Computed values

first intermediate in the aqueous cleavage of the Si-P bond of Si(OH)3-PH2 (a cluster model of phosphorus-doped silicon) by OH⁻, 3 further explicit waters, etchant at 1 mol/L, associative path; at this point: adduct; ωB97M-V/SMD//B3LYP-D4; Si-P Wiberg bond order (bond to the leaving group): 0.83; intrinsic atomic orbital charge on the central Si: 1.61 e; intrinsic atomic orbital charge on the leaving P: -0.26 e
first intermediate in the aqueous oxidation of the Si-P bond of Si(OH)3-PH2 (a cluster model of phosphorus-doped silicon) by HO2⁻, 3 further explicit waters, etchant at 1 mol/L, multistep oxidation; at this point: adduct; ωB97M-V/SMD//B3LYP-D4; Si-P Wiberg bond order (bond to the leaving group): 0.81; intrinsic atomic orbital charge on the central Si: 1.61 e; intrinsic atomic orbital charge on the leaving P: -0.25 e